According to HSE06, a neutral vacant In site (VIn) (next to 3 Ag and 6 In) in Ag₃Au₃In₂ (space group P3m1) (32-atom cell) has a density of states within about 0.4 eV of the Fermi level of 0.282 states/eV per atom.
According to r²SCAN+SOC, a substitutional As impurity at the P site (As(P)) in PV₃ (space group Pm3̄n) (1 in 8) has a density of states within about 0.4 eV of the Fermi level of 0.725 states/eV per atom.
According to r2SCAN, IrRu₂Ti₄ (space group P1̄) has a density of states within about 0.4 eV of the Fermi level of 0.599 states/eV per atom and an energy of mixing from Ti4Ir3 and Ti4Ru3 in the R-3 structure of -40.72 meV/atom.
At the r²SCAN+SOC level, a neutral vacant Zn site (VZn) (site 5 of 5) in PtSr₂Zn₇ (space group P4̄m2) (30-atom cell) shows a density of states within about 0.4 eV of the Fermi level of 0.429 states/eV per atom.
At the r2SCAN level, FeNi₈Pt₃ (space group P2/m) shows a density of states within about 0.4 eV of the Fermi level of 0.970 states/eV per atom, a spin polarisation near the Fermi level of -66.49 % and a largest spin moment on one atom of 3.305 μB.
At the r²SCAN+SOC level, Mg₂Pd₃Sn₃ (space group P6₃/mcm) shows a density of states within about 0.4 eV of the Fermi level of 0.321 states/eV per atom.
According to r²SCAN+SOC, Ag₂Cu₃Pd₄ (space group C2/m) has a density of states within about 0.4 eV of the Fermi level of 0.485 states/eV per atom.
According to r2SCAN, a substitutional Zr impurity at the Ni site (ZrNi) (8-fold site) in Ni₄Ti₃ (space group R3̄) (12.5% Zr) has a density of states within about 0.4 eV of the Fermi level of 0.972 states/eV per atom.
At the r²SCAN+SOC level, a neutral vacant Y site (VY) (next to 3 Ga, 12 Ni and 1 Y) in GaNi₈Y₃ (space group Cm) (36-atom cell) shows a density of states within about 0.4 eV of the Fermi level of 0.775 states/eV per atom.
At the MS-PBEl level, Rh substituting for Mo in MoIr3 (space group P63/mmc) (1 in 6) shows a density of states within about 0.4 eV of the Fermi level of 0.724 states/eV per atom.
At the MGGAC level, neutral antisite vanadium on the Mo sublattice in Mn₄MoV (space group F4̄3m) (24-atom cell) shows a density of states within about 0.4 eV of the Fermi level of 1.321 states/eV per atom.
According to HSE06, Ag₂GaIn₂Sn₃ (space group C222) (remark: doubtful: it relaxed to a cell whose proportions differ from the given one's by over 8%) has a density of states within about 0.4 eV of the Fermi level of 0.344 states/eV per atom and an energy of mixing from Ag2In3Sn3 and Ag2Ga3Sn3 in the C222 structure of 4.112 meV/atom.
At the r2SCAN level, a neutral vacant Ti site (VTi) (next to 12 Fe, 3 Pt and 1 Ti) in Fe₈PtTi₃ (space group P3m1) (36-atom cell) (remark: doubtful) shows a density of states within about 0.4 eV of the Fermi level of 0.683 states/eV per atom, a spin polarisation near the Fermi level of -36.75 %, a net spin moment of the cell of 49.87 μB and a largest spin moment on one atom of 2.718 μB.
According to HISS, MoTi (space group Pmmn) has a density of states within about 0.4 eV of the Fermi level of 0.755 states/eV per atom.
According to r2SCAN, neutral antisite Sb on the Ni sublattice (SbNi) (5-fold site) in Ni₃PtSb₄Sr₂ (space group P4̄m2) (30-atom cell) has a density of states within about 0.4 eV of the Fermi level of 0.443 states/eV per atom.
According to SOGGA, a substitutional Ti impurity at the Mn site (TiMn) in IrMnZr (space group C2/m) (1 in 12) has a density of states within about 0.4 eV of the Fermi level of 0.941 states/eV per atom, a spin polarisation near the Fermi level of -2.87 % and a largest spin moment on one atom of 2.237 μB.
According to LDA, a substitutional N impurity at the O site (NO) in AuBaO₂ (space group P6₃/mmc) (1 in 16) has a density of states within about 0.4 eV of the Fermi level of 1.088 states/eV per atom.
At the vdW-DF level, a substitutional Ag impurity at the Si site (AgSi) in B27 titanium monosilicide (1 in 16) shows a density of states within about 0.4 eV of the Fermi level of 0.525 states/eV per atom.
At the PBEsol level, GeHfIr (space group Pnma) shows a density of states within about 0.4 eV of the Fermi level of 0.524 states/eV per atom.
According to r²SCAN+rVV10, MoSnSe4 (space group Pmmn) has a density of states within about 0.4 eV of the Fermi level of 0.441 states/eV per atom.
At the r2SCAN level, F substituting for N (next to 6 Ta) in Ta2VN3 (space group P-6m2) (1 in 12) shows a density of states within about 0.4 eV of the Fermi level of 0.326 states/eV per atom.
According to HSE06, Sn substituting for Mg in MgScCu2 (space group Fm-3m) (1 in 8) has a density of states within about 0.4 eV of the Fermi level of 0.475 states/eV per atom.
According to r2SCAN, Cd substituting for Ga in V4GaC2 (space group Cmcm) (1 in 6) has a density of states within about 0.4 eV of the Fermi level of 0.605 states/eV per atom.
According to TM, a substitutional Ru impurity at the Mo site (RuMo) in molybdenum diphosphide (MoP₂) (space group Cmc2₁) (1 in 12) has a density of states within about 0.4 eV of the Fermi level of 0.193 states/eV per atom.